Q: What does r²SCAN give for molybdenum (Mo) (space group Im3̄m) (in tension along [211], other stresses relaxed)?
A: The strain energy (at 1% tensile strain) is 1.4 meV/atom, the strain energy (at 2.5% tensile strain) is 8.5 meV/atom, the strain energy (at 5% tensile strain) is 32.4 meV/atom, the strain energy (at 7.5% tensile strain) is 68.5 meV/atom, the strain energy (at 10% tensile strain) is 113.7 meV/atom and the strain energy (at 12.5% tensile strain) is 164.8 meV/atom.

Task: estimate the r²SCAN result for Ge (space group Fd-3m) (in tension along [211], other stresses relaxed).
Answer: strain energy (at 15% tensile strain) 167.7 meV/atom, strain energy (at 17.5% tensile strain) 215.5 meV/atom, strain energy (at 20% tensile strain) 264.4 meV/atom and strain energy (at 22.5% tensile strain) 312.7 meV/atom

Q: What does r²SCAN give for ordered Al-for-Ga substitution (1 per 4 Ga sites) in gallium(III) arsenide (GaAs) (space group F4̄3m) (neutral Ga3AlAs4 cell of symmetry P-43m, in shear on (111) along [11-2], other stresses relaxed)?
A: The strain energy (at 21% shear strain) is 96.0 meV/atom, the strain energy (at 24.5% shear strain) is 125.2 meV/atom, the strain energy (at 28% shear strain) is 156.3 meV/atom, the strain energy (at 31.5% shear strain) is 188.8 meV/atom, the strain energy (at 35% shear strain) is 222.2 meV/atom and the strain energy (at 38.5% shear strain) is 255.5 meV/atom.

Q: What does r²SCAN give for scandium trialuminide (Al₃Sc) (space group Pm3̄m) (L12 structure, in tension along [111], other stresses relaxed)?
A: The strain energy (at 15% tensile strain) is 156.2 meV/atom, the strain energy (at 17.5% tensile strain) is 197.7 meV/atom, the strain energy (at 20% tensile strain) is 239.6 meV/atom, the strain energy (at 22.5% tensile strain) is 281.1 meV/atom and the strain energy (at 25% tensile strain) is 322.1 meV/atom.